Calculated properties

a free-standing (001) film of 6 cation layers cut from polar orthorhombic (Pca21) Hf0.5Zr0.5O2, polar axis c, Hf and Zr in alternate planes, 1×2 cell, with 2 × (OH⁻ added on the positive face and H⁺ added on the negative face), doped with 2 N for O and 1 O vacancy per 53 Å² cell, dopants in the outermost cation layer at the polarization's positive face by r2SCAN+rVV10 (remark: not checked against measurements; includes a lasting rearrangement of the host) => shortest N–V_O distance 5.02 Å, minimum N–N separation 3.49 Å, shortest distance from O vacancy to N 4.11 Å, mean change in the vectors of bonds distant from the dopant sites 0.01 Å